First-principles data

HSE06@PBE predicts that Cs6OBr4 (#167) has a calculated band-gap energy of 3.5 eV.
PBEsol predicts that a neutral Sn vacancy (site 2 of 3) in Sn3GeO8 (Pmmm) (24-atom cell) has a total spin magnetic moment of the cell of 3.926 μ_B and a highest spin moment of any atom of 0.492 μ_B.
PBEsol gives P at the Si position (P_Si) in CsCl-type RuSi (1 in 16) a length of lattice vector a of 2.911 angstrom, a ⟨d⟩ from the doped site to its 8 NNs of 2.509 angstrom and a ΔV_atom/V_atom of -0.059 %.
HSE06@PBE gives a (11-20)-oriented α-LiAlO2 surface (4.2 Å film) an electron affinity of 2.4 eV.
PBEsol gives Cs2AgAuO2 (#69) an aggregate shear-wave velocity V_S of 1.218 km s⁻¹ and a θ_D from elastic constants of 137.0 K.
PBE predicts that Co4NiCu (#8) has a formation energy from the elements of 0.1 eV atom⁻¹.
PBEsol+D3 gives a 2D sheet of CdCl2 (#166) (1 layer) an E_vac − E_VBM of 8.0 eV.
PBEsol gives Sn at the Bi position (Sn_Bi) (site 2 of 2) in Bi2FeAlO6 (#146) (1 in 8) (remark: not the ground state) a total spin magnetic moment of the cell of 19 μ_B and a highest spin moment of any atom of 3.920 μ_B.
PBE+D3(BJ) gives BiSbSeTe2 (R3m) a length of lattice vector a of 4.244 angstrom, a c-axis length of 29.51 angstrom, a crystal density of 7.197 g/cm3, a nearest-neighbor distance averaged over all atoms of 3.018 angstrom and an average spacing between neighboring layers of 9.836 angstrom.
PET-OMat-S (machine-learned potential) predicts that a (1 0 0)-oriented TaNbAsP surface (#44) (10.1 Å film) has a γ_surf of 2.3 J/m^2.
PBE gives a (11-20)-oriented Cs3HBr2 surface (#187) (7.3 Å film) an electron affinity of 1.3 eV.
PBE gives a (11-20)-oriented InAlAsSb surface (#160) (5.9 Å film) a work function φ of 4.2 eV.
CHGNet 0.3.0 (machine-learned potential) gives a (0 1 0)-oriented pyrite-type PdSe2 surface (9.5 Å film) a γ_surf of 0.0 J/m^2.
rVV10 gives a neutral S antisite on the Mo site (S_Mo) (next to 6 Se) in W2Mo3S3Se7 (#8) (30-atom cell) (remark: doubtful: it relaxed to a cell whose proportions differ from the given one's by over 8%) a calculated E_LUMO − E_HOMO of 0.113 eV.
LAK gives CoNiAsP (#25) (remark: doubtful: it includes the strain energy of another functional's geometry) a formation energy referenced to the Pmma phases of CoNiAs2 and CoNiP2 of 15.73 meV atom⁻¹.
PBEsol predicts that Zr substituting for Ta in TaNbO5 (Pm) (1 in 4) (remark: doubtful) has a substitution energy E_sub of 0.8 eV.